First-principles data

LDA gives C2H7N3S2 [P-1] (remark: doubtful) a hole mass (harmonic mean over directions) of 3.517 m_e.
r2SCAN gives ordered CuIn0.5Al0.5S1.5Te0.25Se0.25 [P1] a hole mass (harmonic mean over directions) of 0.489 m_e.
PBEsol predicts that K2Cu2TiSe4 [C222] has a hole mass (harmonic mean over directions) of 0.949 m_e and a median energy of the optical transitions of 4.221 eV.
PBEsol predicts that β-TaNO [P21/c] (at 10 GPa) has a hole mass (harmonic mean over directions) of 1.258 m_e.